First-principles data

* gas-phase dissociative ionization e⁻ + PMe2(OiPr) → PMe(OiPr) + CH3⁺ + 2 e⁻: B2GP-PLYP-D3(BJ)//ωB97X-D3(BJ) (remark: not checked against measurements) thermodynamic threshold energy at 0 K 12.69 eV
* gas-phase dissociative ionization e⁻ + As(NEtMe)2(OH) → As(NEtMe)2 + OH⁺ + 2 e⁻: r2SCAN-D4//ωB97X-D3(BJ) (remark: not checked against measurements) thermodynamic threshold energy at 0 K 16.51 eV